DFT results

LiMgH3 (R3c), element: H, temperature: 600, vacancies: 2; PET-MAD, by classical dynamics; base-10 logarithm of the hydrogen tracer diffusivity D* (or its upper bound) at 600 K and 2% vacancies on the H sublattice, by MD using a universal MLIP: -6.23 cm²/s; log₁₀ H-ion conductivity (or upper bound) at 600 K with 2% H vacancies from MD with a universal interatomic potential: -0.97 S/cm; activation energy of hydrogen self-diffusion with 2% vacancies on the hydrogen sublattice from molecular dynamics with a universal machine-learning interatomic potential: 0.31 eV
orthorhombic SrMgH4 (Cmc2_1), element: H, temperature: 600, vacancies: 2; PET-MAD, by classical dynamics; base-10 logarithm of the hydrogen tracer diffusivity D* (or its upper bound) at 600 K and 2% vacancies on the H sublattice, by MD using a universal MLIP: -6.06 cm²/s; log₁₀ H-ion conductivity (or upper bound) at 600 K with 2% H vacancies from MD with a universal interatomic potential: -0.88 S/cm; activation energy of hydrogen self-diffusion with 2% vacancies on the hydrogen sublattice from molecular dynamics with a universal machine-learning interatomic potential: 0.35 eV
B1 CsH, element: H, temperature: 600, vacancies: 2; PET-MAD, by classical dynamics; base-10 logarithm of the hydrogen tracer diffusivity D* (or its upper bound) at 600 K and 2% vacancies on the H sublattice, by MD using a universal MLIP: -5.98 cm²/s; log₁₀ H-ion conductivity (or upper bound) at 600 K with 2% H vacancies from MD with a universal interatomic potential: -1.26 S/cm; activation energy of hydrogen self-diffusion with 2% vacancies on the hydrogen sublattice from molecular dynamics with a universal machine-learning interatomic potential: 0.41 eV
hexagonal Ba2CaH6 (P-62m), element: H, temperature: 600, vacancies: 2; PET-MAD, by classical dynamics; base-10 logarithm of the hydrogen tracer diffusivity D* (or its upper bound) at 600 K and 2% vacancies on the H sublattice, by MD using a universal MLIP: -5.83 cm²/s; log₁₀ H-ion conductivity (or upper bound) at 600 K with 2% H vacancies from MD with a universal interatomic potential: -0.64 S/cm; activation energy of hydrogen self-diffusion with 2% vacancies on the hydrogen sublattice from molecular dynamics with a universal machine-learning interatomic potential: 0.40 eV